[HSE06] CuZnGaSe₃ (space group Cm): computed band-gap energy = 0.45 eV
[r²SCAN-L] MnPt₆In (space group P4/mmm): cell volume per atom = 15.9 Å³/atom
[GGA-PBEsol] barium indium oxide (space group Ima2), -2% axial strain in the [010] direction: elastic strain energy = 2.175 meV per atom, uniaxial stress (tension positive) = -1.924 GPa
[SG4] Sc₂InAuSe₄ (space group P2/m): average DOS within approximately ±0.2 eV of the Fermi level = 0.143 states/eV per atom
[GGA-PBEsol] Fe₅Co (space group P2/m): magnetic moment = 2.25 μB/atom
[r²SCAN+D3(BJ)] PbH3Br (space group Cmc21): cell volume per atom = 19.3 Å³/atom
[GGA-PBEsol] ZnAu₂Ga (space group P6₃/mmc), at 10 GPa: cell volume per atom = 16.2 Å³/atom
[GGA-PBEsol] Li₈Ge (space group I4/mmm) (remark: without LO-TO splitting): top zone-centre optical mode = 395 cm^-1
[PET-MAD-S 1.6 (machine-learned potential)] Nb₁₀Pb₇ (space group P3̄1m): cell volume per atom = 21.3 Å³/atom
[r²SCAN] Hf₂ZrN₂ (space group R3m), at 5 GPa: computed band-gap energy = 0.00 eV
[HSE06+D3] Sr₂TeCl₂ (space group R3̄m), same cell size and shape as Sr₂TeBr₂: computed band-gap energy = 3.83 eV
[r²SCAN] MgHf₂B₆ (space group P6/mmm): cell volume per atom = 9.8 Å³/atom
[r²SCANh] C₅H₅Cl₃Hf (space group P2₁/m), at 1.5 GPa: computed band-gap energy = 4.76 eV
[revTPSS] ordered MnSe₀.₅Te₀.₅ (space group Cm) (remark: doubtful: it includes the strain energy of another functional's geometry): formation energy per atom = -0.28 eV atom⁻¹
[PET-MAD-S 1.6 (machine-learned potential)] Sr₂RuCuZn₆ (space group C2/m): bulk modulus B = 63 GPa
[GGA-PBEsol] RuFe₈ (space group I4/mmm) (remark: doubtful): reflectivity R(λ = 589 nm) = 73.47 %, refractive index at a wavelength of 589 nm = 3.313, Im(ñ) at 589 nm = 5.598, refractive index at a wavelength of 193 nm = 0.985, Im(ñ) at 193 nm = 2.110